Calculated properties

[r2SCAN+SOC] rock-salt ZrN (space group Fm-3m), (001) surface, 9.1 Å film: electronic density of states near the Fermi level (within about 0.2 eV) = 0.418 states/eV per atom
[r2SCAN] F3Nb2O2 (space group C2/c, no. 15), nitrogen at the oxygen position, on 1 of 8 sublattice sites: electronic density of states near the Fermi level (within about 0.4 eV) = 0.326 states/eV per atom
[r2SCAN+SOC] Au3Zn (space group P-6m2, no. 187), (11-20) surface, 8.7 Å thick film: work function = 4.77 eV
[r2SCAN+SOC] CLa5S4 (space group I4/m, no. 87) (remark: doubtful: it includes the strain energy of another functional's geometry): ΔEf = -2.04 eV/atom
[MS0] La5OSi3 (space group Fmmm, no. 69): electronic density of states near the Fermi level (within about 0.4 eV) = 0.779 states/eV per atom
[HSE06] Al6CoCu2Rh (space group P3m1, no. 156), germanium at the aluminum position (next to 6 Al, 1 Co, 1 Cu and 3 Rh), on 1 of 18 sublattice sites: ΔE_sub = 0.49 eV
[MS0] Mg6ZnGa (space group Amm2): electronic density of states near the Fermi level (within about 0.4 eV) = 0.332 states/eV per atom
[r2SCAN] LaSn6Ta6 (space group P6/mmm, no. 191), neutral tantalum vacancy, cell size N_atoms = 26: electronic density of states near the Fermi level (within about 0.4 eV) = 0.461 states/eV per atom
[r2SCAN] NiAs-type STi, copper at the titanium position, on 1 of 18 sublattice sites: ΔE_sub = 2.57 eV
[r2SCAN+D4] MgS4Zn3 (space group Cm, no. 8), mercury at the zinc position (site 1 of 3), on 1 of 12 sublattice sites: ΔE_sub = 1.64 eV
[PBEsol+D3(BJ)] BiGa2O8Sb (space group Cmmm, no. 65), (010) surface, 10.0 Å thick film (remark: doubtful: it includes the strain energy of another functional's geometry): surface formation energy = 0.97 J/m^2
[BEEF-vdW] Hf3NbCN2 (space group I4mm), (100) surface, 11.2 Å film: computed VBM–CBM gap = 0.00 eV